First-principles data

Q: What does r2SCAN+rVV10 give for the reaction H(surface) + 1/2 Br2(g) → Br(surface) + 1/2 H2(g) on Si(111) with one H on every top Si atom after H→Br exchange of 2.6 per nm² (1.15 nm² cell) (remark: this method missed its lab check on metals)?
A: The cumulative average reaction energy up to this coverage, starting from zero is -1.48 eV.